DFT results

r2SCAN+rVV10 shifted to the HSE06 gap run on Na4LiBr5 [C2/m] finished: n(0) = 1.71, optical dielectric constant = 2.94, 589 nm refractive index = 1.74, static electronic birefringence = 0.000, birefringence at 589 nm = 0.000, Abbe value = 37
r2SCAN meta-GGA run on Ga3GeLaPd [I4mm] finished: heat of formation = -0.6 eV/atom
r2SCAN meta-GGA run on C15 GdIr2, 155Gd Mössbauer parameters finished: isomer shift δ at the Gd site referred to a source embedded in SmPd3 = 0.32 mm/s, gadolinium nuclear quadrupole coupling e²Qq = 0.00 mm/s
r2SCAN shifted to the HSE06 gap run on KZn4P3 [R-3m] finished: RI at 589 nm (polarization ⊥ c) = 3.67, nc(589 nm) = 3.35
r2SCAN meta-GGA run on CaGeSi [R-3m] finished: Ca 3d contribution to N(EF) in states per eV per Ca atom = 0.16, Ge 4s contribution to N(EF) in states per eV per Ge atom = 0.003, Ge 4p contribution to N(EF) in states per eV per Ge atom = 0.045, Si 3p contribution to N(EF) in states per eV per Si atom = 0.14
r2SCAN+U run on F2O4V3 [P-1] finished: plasma frequency = 0.22 eV, rms band velocity at the Fermi level = 1.00 ×10⁵ m/s, min. plasma freq. = 0.14 eV, ħω_p (max) = 0.31 eV, figure of merit ρλ along the optimal transport axis = 596 ×10⁻¹⁶ Ω m², charge-current spin polarization Pj = 100 %
HSE06 hybrid DFT run on BiZnFeO5 [P21/c] finished: max abs(m) in Fe atomic spheres = 3.91 Bohr magnetons, max abs(m) in O atomic spheres = 0.18 Bohr magnetons
r2SCAN meta-GGA run on Ru3W [P-6m2] finished: wavelength at the reflectance minimum = 570 nm, reflectance at the local minimum of the reflection spectrum = 65 %
r2SCAN meta-GGA run on Ag3KNa2P2 [R-3m] finished: magnitude of CQ(Na) = 0.488 MHz, highest-frequency Na NQR line = 0.244 MHz, Vzz at the Ag nucleus = -19.5 ×10²¹ V/m², electric field gradient asymmetry η at the silver nucleus = 0.07, Vzz at the P nucleus = 0.42 ×10²¹ V/m², electric field gradient asymmetry η at the phosphorus nucleus = 0.00
r2SCAN+rVV10 run on C12H12N2O2S [P-1] finished: dNN(H–O) = 1.02 angstrom, dNN(C–H) = 1.08 angstrom, dNN(C–O) = 1.22 angstrom, dNN(C–N) = 1.33 angstrom, dNN(C–C) = 1.37 angstrom, dNN(C–S) = 1.70 angstrom
r2SCAN+U shifted to the HSE06 gap run on O8P2SnV [P21/m] finished: calculated optical absorption onset relative to Eg = 0.25 eV, photon energy hν at the 10 per micron onset of direct absorption = 6.32 eV, optical absorption coefficient for vertical transitions at a wavelength of 589 nm = 4.7 per μm, ideal solar cell efficiency for a 0.5 μm thick absorber with direct absorption only = 23.3 %
r2SCAN+U+rVV10 run on Cl3RbV [P63/mmc] finished: bulk modulus divided by modulus of rigidity = 3.61, longitudinal wave speed cL = 3.15 km/s, transverse wave speed cT = 1.42 km/s, Debye velocity = 1.60 km/s, ΘD = 162 K, lower limit of lattice thermal conductivity = 0.39 W/m-K
r2SCAN meta-GGA run on Ti2Co3Ge [P63/mmc] finished: average interband ε₂ between 800 and 2500 nm = 51
r2SCAN meta-GGA run on La2Si2Y [P4/mbm] finished: bulk elastic modulus = 67 GPa
r2SCAN+rVV10 run on Rb3ScBi2 [Ibam] finished: E(VB) − E(VB−1) = 0.52 eV
r2SCAN meta-GGA run on GaIrNiTi [F-43m] finished: size of the spin moment per nickel atom with spin-orbit interaction included = 0.73 Bohr magnetons
r2SCAN meta-GGA run on Ir2SiZn [P4/mmm] finished: unscreened plasma energy of the conduction electrons = 6.12 eV, minimum unscreened plasma energy over polarizations = 5.87 eV, lowest bulk plasmon energy = 20.88 eV, percentage of solar radiation absorbed by an opaque slab = 43 %, luminous transmittance of a 10 nm thick film = 33 %, hyperbolic window width = 0.00 eV
r2SCAN+rVV10 run on Ni3Te2 [C2/m] finished: Ni 3d contribution to N(EF) in states per eV per Ni atom = 0.81, Te 5s contribution to N(EF) in states per eV per Te atom = 0.024, Te 5p contribution to N(EF) in states per eV per Te atom = 0.51
r2SCAN meta-GGA run on AlHf5Ru4 [P4/mmm] finished: average Bader volume per Hf atom = 13.7 Å³, average Bader volume per Ru atom = 21.1 Å³, average Bader volume per Al atom = 19.1 Å³
r2SCAN meta-GGA run on Cu2InTi2 [P4/mbm] finished: magnetic moment per atom = 0.0 Bohr magnetons per atom
r2SCAN+U+rVV10 run on RbBaFe2Br8 [P-1] finished: Vzz at the Rb nucleus = -2.11 ×10²¹ V/m², electric field gradient asymmetry η at the rubidium nucleus = 0.69, magnitude of CQ(Rb) = 6.82 MHz, highest-frequency Rb NQR line = 3.67 MHz, Vzz at the Ba nucleus = 5.70 ×10²¹ V/m², electric field gradient asymmetry η at the barium nucleus = 0.60
r2SCAN shifted to the HSE06 gap run on Bi2CuAlS5 [Cmc21] finished: calculated optical absorption onset relative to Eg = 0.23 eV, photon energy hν at the 10 per micron onset of direct absorption = 2.69 eV, optical absorption coefficient for vertical transitions at a wavelength of 589 nm = 1.3 per μm, ideal solar cell efficiency for a 0.5 μm thick absorber with direct absorption only = 22.0 %
r2SCAN meta-GGA run on BaGaSn [P-6m2] finished: real part of the dielectric function at 633 nm = 7.3, imaginary permittivity ε″ at 633 nm = 19
r2SCAN meta-GGA run on CsF6Nb [R-3] finished: heat of formation = -3.4 eV/atom
HSE06 hybrid DFT run on Li3N4NaO12 [R32] finished: calculated direct gap Eg^dir = 4.92 eV, calculated band gap including spin-orbit coupling = 4.92 eV
r2SCAN shifted to the HSE06 gap run on Ge2InKO6 [C2/c] finished: photon energy hν at the 1 per micron onset of direct absorption = 4.53 eV, calculated optical absorption onset relative to Eg = 0.17 eV, photon energy hν at the 10 per micron onset of direct absorption = 5.57 eV, optical absorption coefficient for vertical transitions at a wavelength of 589 nm = 0.00 per μm, ideal solar cell efficiency for a 0.5 μm thick absorber with direct absorption only = 0.0 %
HSE06 hybrid DFT run on AgAuCl2 [C2/m] finished: calculated direct gap Eg^dir = 3.70 eV, calculated band gap including spin-orbit coupling = 3.29 eV, calculated lowest direct bandgap including spin-orbit interaction = 3.66 eV
r2SCAN+rVV10 run on BiSn4Te3 [I4/mmm] finished: ε2 at 0.5 eV excluding the intraband (Drude) term = 63, ε2 at 0.75 eV excluding the intraband (Drude) term = 49, ε2 at 1 eV excluding the intraband (Drude) term = 52, ε2 at 1.25 eV excluding the intraband (Drude) term = 78, ε2 at 1.5 eV excluding the intraband (Drude) term = 64, ε2 at 2 eV excluding the intraband (Drude) term = 33
r2SCAN+rVV10 run on orthorhombic C2Cl6 finished: number of electrons in occupied 2p states per C atom = 2.7, number of electrons in occupied 3p states per Cl atom = 5.0, centre of gravity of the occupied Cl 3p states with respect to the top of the valence band = -2.02 eV
r2SCAN meta-GGA run on B2PtRh3 [Pm] finished: single-crystal elastic constant C44 = 52.8 GPa, single-crystal elastic constant C55 = 62.8 GPa, single-crystal elastic constant C66 = 138 GPa, single-crystal elastic constant C15 = -1.7 GPa, single-crystal elastic constant C25 = -4.4 GPa, single-crystal elastic constant C35 = 0.7 GPa
r2SCAN meta-GGA run on Nb3V2W4 [P-3m1] finished: density of states at the Fermi energy = 0.83 per eV per atom
r2SCAN meta-GGA run on Zr3NiPd3As4 [Pm] finished: single-crystal elastic constant C46 = 3.0 GPa